DFT results

hydrogen-terminated silicon (111) with one hydrogen atom on every surface atom, band of the Si-H stretch of SiH bonded to three Si (4 modes per cell) at the reacting site before the step Si-H* + MoO2Cl2 → Si-MoO2Cl* + HCl, 1.2 nm² surface cell by r2SCAN+rVV10 (remark: not checked against measurements; this method's intensities are noisy on Si and Ge, and weak ones by twofold or more) => infrared intensity (per cell, field normal to the surface) 64 km/mol
hydroxylated (101) face of α-cristobalite SiO2 with 4.9 OH nm⁻² present as single silanols, band of the Si-O stretch of OH bonded to Si (mixed with the motion of the slab's own bonds; bend of OH bonded to Si; the highest in wavenumber of 3 such; one mode per cell) at the reacting site after the step O-H* + Si(nPr)(OMe)3 → O-Si(nPr)(OMe)2* + MeOH, 1.6 nm² surface cell by rev-vdW-DF2 (remark: not checked against measurements; the product may have lower forms) => infrared intensity (per cell, field normal to the surface) 5.4 km/mol
(0001) surface of β-Si3N4 bearing 6.0 NH2 and 6.0 NH per square nanometer, band of the antisymmetric C-H stretch of CH3 bonded to N (the higher in wavenumber of 2 such; 3 modes per cell) at the reacting site after the step N-H* + SiMe2(NMe2)2 → N-SiMe(NMe2)2* + CH4, 1.5 nm² surface cell by DFT (PBEsol) (remark: not checked against measurements; the product may have lower forms) => infrared intensity (per cell, field normal to the surface) 1.3 km/mol